| Compound | Method | Interface energy [J/m²] |
|---|---|---|
| Tb on AlSb(001) | DFT-r2SCAN | -1.78 |